Ti2ZrCN2 in P3m1, -2% uniaxial strain along [1-100]
functional: r2SCAN
a-axis lattice constant: 3.073 Å
c-axis length: 7.643 Å
calculated density: 5.960 g/cm3
average nearest-neighbor distance ⟨dNN⟩: 2.146 Å
smallest first-neighbour distance of carbon: 2.129 Å
longest center-to-vertex distance in the C coordination polyhedron: 2.264 Å

ordered Cs0.5Rb0.5GeCl3 in No. 6
functional: PBEsol
a-axis lattice constant: 5.830 Å
cell length b: 7.016 Å
c-axis length: 7.958 Å
calculated density: 3.066 g/cm3
average nearest-neighbor distance ⟨dNN⟩: 2.543 Å
cell angle beta (conventional cell): 106.4 deg

B12GeC2 in No. 8
functional: PBEsol
a-axis lattice constant: 8.898 Å
cell length b: 5.700 Å
c-axis length: 5.577 Å
calculated density: 3.125 g/cm3
average nearest-neighbor distance ⟨dNN⟩: 1.655 Å
cell angle beta (conventional cell): 121.7 deg

La2GaScO6 in No. 123, at 5 GPa
functional: LDA
a-axis lattice constant: 3.900 Å
c-axis length: 7.689 Å
calculated density: 6.934 g/cm3
average nearest-neighbor distance ⟨dNN⟩: 2.073 Å
smallest first-neighbour distance of oxygen: 1.854 Å
longest center-to-vertex distance in the O coordination polyhedron: 1.990 Å

ZrMoTe4 in No. 10
functional: rVV10
a-axis lattice constant: 6.566 Å
cell length b: 3.799 Å
c-axis length: 6.810 Å
calculated density: 6.820 g/cm3
average nearest-neighbor distance ⟨dNN⟩: 2.831 Å
cell angle beta (conventional cell): 90.40 deg

ordered Mg0.5Zn0.5Si0.5Ge0.5O3 in No. 146
functional: PBE
a-axis lattice constant: 4.910 Å
c-axis length: 13.90 Å
calculated density: 4.915 g/cm3
average nearest-neighbor distance ⟨dNN⟩: 1.864 Å
smallest first-neighbour distance of germanium: 1.879 Å
longest center-to-vertex distance in the Ge coordination polyhedron: 1.971 Å

MnNBr in No. 187, at 2 GPa
functional: rVV10
remark: not the ground state
a-axis lattice constant: 3.505 Å
c-axis length: 10.13 Å
calculated density: 4.588 g/cm3
average nearest-neighbor distance ⟨dNN⟩: 2.119 Å
smallest first-neighbour distance of manganese: 2.126 Å
longest center-to-vertex distance in the Mn coordination polyhedron: 2.662 Å

Li2TiWF12 in No. 166, +1.5% biaxial strain in the (0001) plane
functional: PBE+D3(BJ)
a-axis lattice constant: 5.818 Å
c-axis length: 26.57 Å
calculated density: 3.029 g/cm3
average nearest-neighbor distance ⟨dNN⟩: 1.849 Å
smallest first-neighbour distance of fluorine: 1.831 Å
longest center-to-vertex distance in the F coordination polyhedron: 1.889 Å

Ag4TiSe2S2 in No. 113
functional: PBEsol
a-axis lattice constant: 5.985 Å
c-axis length: 11.18 Å
calculated density: 5.818 g/cm3
average nearest-neighbor distance ⟨dNN⟩: 2.434 Å

O3Br, nanosheet
functional: PBE
remark: doubtful
a-axis lattice constant: 9.467 Å

Fe7Co in C2/m, -1.5% uniaxial strain along [001]
functional: PBE
a-axis lattice constant: 4.926 Å
cell length b: 16.15 Å
c-axis length: 2.425 Å
calculated density: 8.201 g/cm3
average nearest-neighbor distance ⟨dNN⟩: 2.425 Å
smallest first-neighbour distance of cobalt: 2.425 Å

ordered Cd0.5Hg0.5S0.5Se0.5 in No. 25, +2.4% biaxial strain in the (001) plane
functional: r2SCAN
a-axis lattice constant: 4.377 Å
cell length b: 4.383 Å
c-axis length: 5.789 Å
calculated density: 6.340 g/cm3
average nearest-neighbor distance ⟨dNN⟩: 2.600 Å
smallest first-neighbour distance of sulfur: 2.572 Å

ordered Ga0.5Al0.5Sb in No. 115
functional: PBE
a-axis lattice constant: 4.401 Å
c-axis length: 6.209 Å
calculated density: 4.697 g/cm3
average nearest-neighbor distance ⟨dNN⟩: 2.693 Å
smallest first-neighbour distance of gallium: 2.693 Å
longest center-to-vertex distance in the Ga coordination polyhedron: 2.693 Å

AlN in Fm-3m, +1.6% biaxial strain in the (111) plane
functional: r2SCAN
a-axis lattice constant: 4.074 Å
calculated density: 4.027 g/cm3
average nearest-neighbor distance ⟨dNN⟩: 2.037 Å
smallest first-neighbour distance of aluminum: 2.037 Å
longest center-to-vertex distance in the Al coordination polyhedron: 2.037 Å
relative change in the (111) interplanar spacing: -0.220 %
measured: unstrained AlN (rock-salt, Fm-3m): a = 4.05 Å; unstrained AlN (wurtzite, P63mc): density = 3.26 g/cm³ (300 K)

TaGe2 in I4/mmm
functional: PBEsol
a-axis lattice constant: 3.360 Å
c-axis length: 8.444 Å
calculated density: 11.37 g/cm3
average nearest-neighbor distance ⟨dNN⟩: 2.750 Å
smallest first-neighbour distance of germanium: 2.750 Å
longest center-to-vertex distance in the Ge coordination polyhedron: 2.837 Å
measured: TaGe2 (CrSi2 type, P6222): density = 11.392 g/cm³ (X-ray density)

Nb3IrNi2 in Pmma
functional: PBE
a-axis lattice constant: 13.41 Å
cell length b: 2.824 Å
c-axis length: 4.785 Å

ordered In0.25Ga0.75N in No. 7
functional: PBE
a-axis lattice constant: 6.323 Å
cell length b: 5.734 Å
c-axis length: 6.298 Å
calculated density: 6.185 g/cm3
average nearest-neighbor distance ⟨dNN⟩: 1.987 Å
cell angle beta (conventional cell): 116.7 deg

Hf3NbO8 in No. 25, -1.5% uniaxial strain along [001]
functional: PBE
a-axis lattice constant: 3.592 Å
cell length b: 7.174 Å
c-axis length: 5.121 Å
calculated density: 9.519 g/cm3
average nearest-neighbor distance ⟨dNN⟩: 2.057 Å
smallest first-neighbour distance of niobium: 2.037 Å

ordered In0.5Ga0.5P0.5Sb0.5 in No. 25
functional: PBE
a-axis lattice constant: 4.251 Å
cell length b: 4.313 Å
c-axis length: 6.132 Å
calculated density: 4.982 g/cm3
average nearest-neighbor distance ⟨dNN⟩: 2.559 Å

ordered RbCaAs0.5Sb0.5 in No. 99
functional: PBEsol
a-axis lattice constant: 5.214 Å
c-axis length: 8.157 Å
calculated density: 3.354 g/cm3
average nearest-neighbor distance ⟨dNN⟩: 3.199 Å
smallest first-neighbour distance of calcium: 2.962 Å
longest center-to-vertex distance in the Ca coordination polyhedron: 3.120 Å

4H-barium ruthenium trioxide in No. 194, +3% biaxial strain in the (0001) plane
functional: PBEsol
a-axis lattice constant: 5.874 Å
c-axis length: 9.290 Å
calculated density: 6.852 g/cm3
average nearest-neighbor distance ⟨dNN⟩: 2.180 Å
smallest first-neighbour distance of oxygen: 1.997 Å
longest center-to-vertex distance in the O coordination polyhedron: 2.003 Å
measured: unstrained BaRuO3 (4H, P63/mmc): a = 5.729, c = 9.5 Å

ordered Sn0.125Ge0.125Si0.75 in No. 160, +1.2% biaxial strain in the (0001) plane
functional: PBE
a-axis lattice constant: 8.084 Å
c-axis length: 9.705 Å
calculated density: 3.264 g/cm3
average nearest-neighbor distance ⟨dNN⟩: 2.428 Å
smallest first-neighbour distance of germanium: 2.459 Å
longest center-to-vertex distance in the Ge coordination polyhedron: 2.591 Å

Tb2CoGe3 in No. 191
functional: PBE
a-axis lattice constant: 8.262 Å
c-axis length: 4.035 Å

Au8O3S in P-42m
functional: PBEsol
a-axis lattice constant: 4.781 Å
c-axis length: 9.784 Å
calculated density: 12.30 g/cm3
average nearest-neighbor distance ⟨dNN⟩: 2.057 Å
smallest first-neighbour distance of sulfur: 2.223 Å
longest center-to-vertex distance in the S coordination polyhedron: 2.223 Å